Computed values

LaPtSb (lanthanum platinum antimonide) (No. 216); GGA-PBEsol (remark: doubtful: the gap is so narrow that the bands may be inverted); direction-averaged hole mass mh (harmonic mean): 0.072 m₀
BaAg2GeS2Te2 (C2); r2SCAN+SOC; direction-averaged hole mass mh (harmonic mean): 0.593 m₀
HfAuAl (F-43m); r²SCAN (remark: doubtful: two programs disagree under PBEsol); direction-averaged hole mass mh (harmonic mean): 0.940 m₀
BaSr2Zn3O6 (barium strontium zinc oxide) (No. 5); HSE; direction-averaged hole mass mh (harmonic mean): 1.898 m₀; Hill shear modulus: 35.45 GPa; Hill-averaged Young's modulus: 94.71 GPa; highest Γ-point phonon frequency of the simulation cell: 634.6 1/cm; ΔH_mix relative to BaZnO2 (P3121) and SrZnO2 (P3121): 1.350 meV atom⁻¹; Poisson's ratio (Voigt–Reuss–Hill average): 0.336